First-principles data

Compound & Space group & System & Theory & Remark & Surface formation energy [J/m²] \\
\hline
BaGeP2 (1 1 0) surface & I-42d & slab thickness = 20.3 Å & PBEsol & - & 0.54 \\
IrAsTe & P213 & (001) surface, 6.2 Å film & HSE06 & - & 1.12 \\
AlB2-type CrB2 (11-20) surface & - & slab thickness = 5.9 Å & PET-OMat-S (machine-learned potential) & - & 2.59 \\
ZrNiAuAl intermetallic & P-3m1 & (10-10) face, slab thickness = 14.7 Å & LDA & doubtful: it includes the strain energy of another functional's geometry & 2.54 \\